Within MACE-MPA-0 (machine-learned potential), Sc2Te3 (Fddd) (+0.5% biaxial strain in the (100) plane) is found to have an energy relative to the unstrained cell of 0.325 meV/atom and a mean in-plane stress, positive in tension of 0.335 GPa.
AuAg₄CuSn₄ (Pm) (-1% equibiaxial strain in (001)) was studied in MACE-MPA-0 (machine-learned potential), where its energy relative to the unstrained cell equals 0.616 meV/atom and its mean in-plane stress, positive in tension equals -0.439 GPa.
Within PET-OMat-S+D3(BJ) (machine-learned potential), β-mercury(II) sulfide (F4̄3m) (-3.6% strain applied along the [111] axis) is found to have an energy relative to the unstrained cell of 6.621 meV/atom and a uniaxial stress, positive in tension of -2.169 GPa.
ZrPtAl (P6̄2m) (uniaxial strain ∥ [11̄00]: -3%, transverse dimensions constant) was studied in PBEsol, where its energy relative to the unstrained cell equals 12.66 meV/atom and its uniaxial stress, positive in tension equals -7.760 GPa.
triiron boride (Pnma) (+1% strain applied along the [001] axis) was studied in HSE06 (remark: doubtful), where its energy relative to the unstrained cell equals 0.818 meV/atom and its uniaxial stress, positive in tension equals 1.730 GPa.
Ag₂HgSnSe₄ (Pmn2₁) (+2% strain applied along the [010] axis) was studied in SOGGA, where its energy relative to the unstrained cell equals 1.205 meV/atom and its uniaxial stress, positive in tension equals 0.740 GPa.
beta-manganese(IV) oxide (P4₂/mnm) (-0.75% equibiaxial strain in (001)) was studied in MACE-MPA-0 (machine-learned potential), where its energy relative to the unstrained cell equals 0.946 meV/atom and its mean in-plane stress, positive in tension equals -2.119 GPa.
ordered Mg₀.₂₅Cd₀.₂₅Hg₀.₅Se (I4̄2m) (+1% equibiaxial strain in (110)) was studied in SevenNet-0 (machine-learned potential), where its energy relative to the unstrained cell equals 1.158 meV/atom and its mean in-plane stress, positive in tension equals 0.626 GPa.
Within r²SCAN+rVV10, Sn3HfSSe7 (Cm) (+0.5% uniaxial strain along [010]) is found to have an energy relative to the unstrained cell of 0.221 meV/atom and a uniaxial stress, positive in tension of 0.549 GPa.
MnCoCdSi (P4mm) (biaxially strained by +3.6% in the (100) plane, cell otherwise fixed) was studied in PET-OMat-S (machine-learned potential), where its energy relative to the unstrained cell equals 26.78 meV/atom and its mean in-plane stress, positive in tension equals 7.854 GPa.
TiAu₄ (I4/m) (-2% equibiaxial strain in (001)) was studied in r²SCAN, where its energy relative to the unstrained cell equals 4.392 meV/atom and its mean in-plane stress, positive in tension equals -1.942 GPa.
Within Stillinger-Weber (force field), CdHg3STe3 (Amm2) (+2% biaxial strain in the (001) plane) is found to have an energy relative to the unstrained cell of 4.466 meV/atom and a mean in-plane stress, positive in tension of 1.117 GPa.